Calculated properties

Task: estimate the r2SCAN result for Co7Zn (Fm-3m).
Answer: NN Co–Co separation 2.51 Å and first-neighbor distance r(Co–Zn) 2.51 Å

Q: What does r²SCAN+rVV10 give for Cs$_{4}$RbBr$_{5}$ (I4/mmm, tetragonal)?
A: The first-neighbor distance r(Rb–Br) is 3.46 Å and the first-neighbor distance r(Cs–Br) is 3.54 Å.

Q: What does r²SCAN+rVV10 give for Rb$_{2}$PdHBr$_{6}$ (C2/m, monoclinic)?
A: The first-neighbor distance r(H–Br) is 1.69 Å, the first-neighbor distance r(Pd–Br) is 2.47 Å and the first-neighbor distance r(Rb–Br) is 3.56 Å.

Q: What does r²SCAN+U+rVV10 give for Cr(NH$_{3}$)$_{3}$Br$_{3}$ (P-1, triclinic)?
A: The first-neighbor distance r(N–H) is 1.02 Å, the first-neighbor distance r(Cr–N) is 2.08 Å and the first-neighbor distance r(H–Br) is 2.47 Å.